According to rSCAN, AgAl2AuS4 in I-4, #82 (remark: doubtful: the cell and its end members may not have kept one structure) has a formation energy referenced to the I-42d phases of AgAlS2 and AuAlS2 of -0.733 meV per atom.